Calculated properties

According to HSE06, C4H8Cl4N3O2P3 (Cc) has a calculated band gap Eg of 5.78 eV. According to r2SCAN, barium iron phosphide (BaFe2P4) (I4/mmm) has a calculated band gap Eg of 0.00 eV. At the HSE06 level, C26H20B2F8N8Pd (P-1) shows a calculated band gap Eg of 3.62 eV. At the HSE06 level, intermetallic Fe2PdPt (Cmmm) shows a calculated band gap Eg of 0.00 eV. At the HSE06 level, CaV3(P2O7)2 (P21/c) shows a calculated band gap Eg of 4.04 eV. According to HSE06, cesium lanthanum telluride (CsLaTe2) (R-3m) has a calculated band gap Eg of 2.21 eV. At the HSE06 level, lithium magnesium iron hydride (LiMg4Fe2H13) (P63/mmc) shows a calculated band gap Eg of 4.27 eV. At the HSE06 level, rubidium copper cobalt fluoride (Rb2CuCoF6) (Cmmm) shows a calculated band gap Eg of 3.14 eV. According to HSE06, rubidium lanthanum cerium telluride (Rb2LaCeTe4) (P2/m) has a calculated band gap Eg of 2.25 eV. At the HSE06 level, ZnSnP4O12 (C2/c) shows a calculated band gap Eg of 4.92 eV. At the HSE06 level, lithium cerium bromide (LiCeBr5) (C2/c) shows a calculated band gap Eg of 2.27 eV. At the HSE06 level, Ra2EuBiO6 (C2/m) shows a calculated band gap Eg of 3.23 eV. At the HSE06 level, KLi2SbS4 (I-42m) shows a calculated band gap Eg of 3.29 eV. According to HSE06, CsTlCl3 (I4/m) has a calculated band gap Eg of 1.80 eV. Experimentally, CsTlCl3 (perovskite) has an optical gap of 2.5 eV (approximate). According to r2SCAN, thallium bismuth protactinium oxide (Tl3BiPa2O9) (P-3m1) has a calculated band gap Eg of 1.46 eV. According to HSE06, strontium mercury bismuth phosphide (Sr2HgBiP) (P21/m) has a calculated band gap Eg of 0.20 eV. According to r²SCAN+U, potassium americium tungsten oxide (KAmW4O12) (P4/mmm) has a calculated band gap Eg of 0.00 eV. At the r²SCAN+U+rVV10 level, magnesium manganese iodide (MgMnI4) (R-3m) shows a calculated band gap Eg of 2.84 eV. According to HSE06, lanthanum niobium oxide (LaNb7O12) (P21/c) has a calculated band gap Eg of 1.21 eV. According to HSE06, C14H9BrN2 (P21) has a calculated band gap Eg of 3.24 eV. At the HSE06 level, Na2SbF5 (P212121) shows a calculated band gap Eg of 6.24 eV. At the r²SCAN+rVV10 level, P2Se (Pm) shows a calculated band gap Eg of 0.87 eV. At the HSE06 level, potassium manganese oxide (K2Mn2O3) (P21/c) shows a calculated band gap Eg of 2.54 eV. According to HSE06, potassium lithium mercury sulfide (KLiHgS2) (I-4m2) has a calculated band gap Eg of 1.96 eV. At the HSE06 level, rubidium sodium indium iodide (Rb2NaInI4) (P2/m) shows a calculated band gap Eg of 3.39 eV. At the GW (G0W0 from r²SCAN) level, Sm2Ta2O7Cl2 (C2/m) (remark: 4f levels left out) shows a calculated band gap Eg of 5.16 eV. At the r2SCAN level, lanthanum gadolinium oxide (La3Gd5O12) (I212121) shows a calculated band gap Eg of 4.03 eV. At the HSE06 level, CuSbSe2 (R3m) shows a calculated band gap Eg of 0.00 eV. As measured, CuSbSe2 (Pnma) has an optical gap of 1.05 eV. According to r²SCAN+rVV10, Ba8Bi3PI4 (R-3m) has a calculated band gap Eg of 0.98 eV. At the HSE06 level, potassium vanadium chloride (K2VCl6) (Pnnm) shows a calculated band gap Eg of 2.33 eV. According to HSE06, K3BS3 (P21/c) has a calculated band gap Eg of 3.73 eV. At the r2SCAN level, tantalum cobalt arsenide (Ta4CoAs) (P4/mcc) shows a calculated band gap Eg of 0.00 eV.